| Crystal | Symmetry | Case | Theory | Remark | Result |
|---|---|---|---|---|---|
| NbP | I41md | (110) surface, 5.9 Å film | DFT-LDA | doubtful: it includes the strain energy of another functional's geometry | surface energy 2.6 J/m² |
| IrNiGaBi | Pmn2₁, orthorhombic | (010) face, t_film = 10.5 Å | r2SCAN meta-GGA | - | surface energy 1.5 J/m² |
| ordered Hf₀.₇₅Ti₀.₂₅C | P1̄, triclinic | - | GGA-PBEsol | - | lattice constant a 3.211 Å; lattice constant b 5.552 Å; lattice constant c 5.556 Å |
| W2MoS4Se2 | - | P substituting for Se (next to 2 Mo and 1 W) in a sheet, 1 in 6 | HSE06 hybrid DFT | doubtful: the cells may be in different spin or electronic states, so their differences needn't come from the stated change | calculated widest gap near the Fermi level 2.086 eV; net spin moment of the cell 0.000 μB; largest spin moment on one atom 0.000 μB |
| CaMg₂Bi₂ | P3̄m1, trigonal | (0001) face, t_film = 15.2 Å | PW91 | - | ionization potential 3.4 eV |
| ordered Zr₀.₅Ti₀.₅GeO₄ | Immm, orthorhombic | neutral vacancy on the Zr sublattice, 48-site supercell, all Δμ = 0 relative to the elemental phases | DFT-LDA | doubtful: it includes the strain energy of another functional's geometry | defect formation energy 16.5 eV |
| TiCo4Al | F-43m | Pb substituting for Al, 1 in 4 | r2SCAN meta-GGA | doubtful | net spin moment of the cell 19.79 μB |
| PdNiSi₄ | R3̄m, rhombohedral | - | GGA-PBEsol | - | lattice constant a 3.938 Å; lattice constant c 19.41 Å |